- Ru adatom on MnP-type NiSi(010), one per surface cell, 114 Å² surface cell: DFT-r2SCAN average Ni–Ru bond length between deposited atoms and the substrate 2.66 Å, average Si–Ru bond length between deposited atoms and the substrate 2.35 Å